Calculated properties

When the O-decorated (11-22) grain boundary of Ru (interstitial site no. 1) is calculated with r²SCAN (CP2K, on a learned potential's structure, transmission mesh ang: 130), the specific resistance AR is 0.506 fΩ m². We ran r²SCAN (our DFT code, on a learned potential's structure, mesh ang: 28, transmission mesh ang: 130) on the C-decorated (10-12) grain boundary of Ru (interstitial site no. 1) and found that its specific resistance AR is 0.668 fΩ m².